First-principles data

Calculations on 2H-MoSe2 (P6_3/mmc) with r2SCAN+rVV10 yield a static dielectric constant of 13.2. Experimentally, it has a static permittivity of 20 (in the basal plane).
With HSE06, we obtain for Ta2Pt2GaAl (P-4m2) a static dielectric constant of 23.2.
Calculations on MgHF (C2/m) with HSE06 yield a static dielectric constant of 4.1.
With r2SCAN, we obtain for K2Th2P3F (R-3m) a static dielectric constant of 18.9.
Calculations on KI2O5F (P2_1) with r2SCAN+rVV10 yield a static dielectric constant of 9.3.
With r2SCAN, we obtain for ScAlCO (P-3m1) a static dielectric constant of 21.0.
Calculations on NaHg2TaF8 (P2/m) with HSE06 yield a static dielectric constant of 5.0.
With r2SCAN, we obtain for KBeAs (C2/m) a static dielectric constant of 9.5.
Calculations on Y2BeO4 (Pnma) with r2SCAN yield a static dielectric constant of 13.0.
With r2SCAN+rVV10, we obtain for parapierrotite (TlSb5S8) a static dielectric constant of 41.2.
Calculations on Y2Zr3O9 (P1) with r2SCAN yield a static dielectric constant of 25.5.
Calculations on PbLa2S4 (I-42d) with r2SCAN+rVV10 yield a static dielectric constant of 43.7.